Computed values

We ran PBEsol+D3 on ZnCd3O4 (P-43m) and found that its ΔH_f is -1.17 eV per atom. When TaO4 (P4/mcc) is calculated with DFT (PBE) (remark: doubtful: it includes the strain energy of another functional's geometry), the ΔH_f is -1.11 eV per atom. We ran DFT (PBEsol) on AlB5N4As2 (Cm) and found that its ΔH_f is -0.38 eV per atom. We ran DFT (LDA) on Ga5InAsSb5 (Pmm2) and found that its ΔH_f is -0.15 eV per atom. We ran WC on Ti3N2O3 (Cmc2_1) and found that its ΔH_f is -2.63 eV per atom. When Zr2SiPb (Pmn2_1) is calculated with PBE+rVV10L, the ΔH_f is -0.41 eV per atom. When V2SSe2 (P-3m1) is calculated with DFT (LDA) (remark: doubtful: it includes the strain energy of another functional's geometry), the ΔH_f is -0.38 eV per atom. When CsAuO (Cmcm) is calculated with DFT (PBEsol), the ΔH_f is -0.84 eV per atom. When Dy9Fe2P4 (P4/mbm) is calculated with DFT (PBE), the ΔH_f is -0.81 eV per atom. We ran MACE-MPA-0 (machine-learned potential) on Cr3SiP (P-42_1m) and found that its ΔH_f is 0.10 eV per atom. When Pb2SnTiO6 (P4/mmm) is calculated with SevenNet-0 (machine-learned potential), the ΔH_f is -1.86 eV per atom. When TiSnS4 (P3m1) is calculated with r²SCAN+D3(BJ), the ΔH_f is -1.05 eV per atom. We ran DFT (PBEsol) on In3Au3GaSb (R3m) (remark: doubtful: it relaxed to a cell whose proportions differ from the given one's by over 8%) and found that its ΔH_f is -0.07 eV per atom. When RbMnGaF6 (Imma) is calculated with PBE+U, the ΔH_f is -3.03 eV per atom. When Pb6SSe2Te3 (P3m1) is calculated with DFT (PBEsol), the ΔH_f is -0.22 eV per atom. We ran DFT (PBEsol) on Cs4HfGeCl12 (R-3m) and found that its ΔH_f is -1.81 eV per atom. We ran DFT (PBE) on ZrHfNbN3 (Imm2) and found that its ΔH_f is -1.59 eV per atom. We ran rev-vdW-DF2 on Sn2CGe (P3m1) and found that its ΔH_f is 0.50 eV per atom. We ran optB88-vdW on Ti3CoPd2Ge3 (Amm2) (remark: doubtful: it includes the strain energy of another functional's geometry) and found that its ΔH_f is -0.63 eV per atom. We ran DFT (LDA) on Ag2LiScCl6 (Fm-3m) and found that its ΔH_f is -1.25 eV per atom. We ran DFT (LDA) on MgCuO2 (P-6m2) (remark: doubtful: it includes the strain energy of another functional's geometry) and found that its ΔH_f is -1.90 eV per atom. We ran DFT (PBEsol) on GeSi7 (P-43m) and found that its ΔH_f is 0.01 eV per atom. We ran PET-OMat-S (machine-learned potential) on RuAsN (Pmn2_1) and found that its ΔH_f is 0.12 eV per atom. When LaYFe2O6 (P-3m1) is calculated with DFT (PBEsol) (remark: not the ground state), the ΔH_f is -2.35 eV per atom. We ran MACE-MPA-0 (machine-learned potential) on PtAg5 (P-3m1) and found that its ΔH_f is -0.01 eV per atom. When SnReSeTe3 (P3m1) is calculated with rev-vdW-DF2, the ΔH_f is 0.08 eV per atom. When GaScSi2O7 (C2) is calculated with SevenNet-l3i5 (machine-learned potential), the ΔH_f is -2.72 eV per atom. We ran DFT (PBEsol) on Rh3Cu3Sn2 (R-3m) (remark: doubtful: it includes the strain energy of another functional's geometry) and found that its ΔH_f is -0.07 eV per atom. We ran DFT (LDA) on gamma′-Fe4C (Pm-3m) (remark: doubtful: it includes the strain energy of another functional's geometry) and found that its ΔH_f is 0.12 eV per atom. We ran DFT (PBE) on Ge3Si3N8 (C2) (remark: doubtful: it includes the strain energy of another functional's geometry) and found that its ΔH_f is -0.45 eV per atom. When SnCSi2O8 (Imm2) is calculated with DFT (r2SCAN), the ΔH_f is -1.89 eV per atom. When TaNbSe5 (Amm2) is calculated with DFT (PBE) (remark: doubtful: it includes the strain energy of another functional's geometry), the ΔH_f is -0.40 eV per atom.